Calculated properties

MACE-MPA-0 (machine-learned potential) predicts that AgCuIn2SeSTe2 [P1] has a shear modulus (VRH average) of 14.55 GPa, an E_VRH of 39.23 GPa, a maximum zone-centre vibrational frequency of the computational cell of 262.3 cm-1, a ΔE_mix vs. C2 AgCuIn2Se2Te2 and C2 AgCuIn2S2Te2 of -0.255 meV per atom, a Poisson's ratio νH in the Hill approximation of 0.348 and a longitudinal sound velocity vl (polycrystalline) of 3.377 km/s.